DFT-HSE06 gives MoPd₄ (R3̄m, #166) a density of states within about 0.2 eV of the Fermi level of 0.463 states/eV per atom.
DFT-PBEsol gives C₃Ge₂Mo (P3m1, #156) (on the lattice of MoSi2C3) a density of states within about 0.2 eV of the Fermi level of 0.191 states/eV per atom.
DFT-HSE06 gives Au₂SbSn (R3̄m, #166) a density of states within about 0.2 eV of the Fermi level of 0.394 states/eV per atom, a mean Fermi velocity of 11.12 10⁵ m/s, a shear modulus (Hill average) of 15.99 GPa, a Young's modulus (Hill average) of 45.07 GPa, an elastic constant C11 of 109.7 GPa and an elastic constant C12 of 60.99 GPa.
SG4 predicts that Al₃Hf₂W (R3̄m, #166) (-1.5% uniaxial strain along [0001]) has a density of states within about 0.2 eV of the Fermi level of 0.642 states/eV per atom, an energy relative to the unstrained cell of 2.884 meV/atom and a uniaxial stress, positive in tension of -3.628 GPa.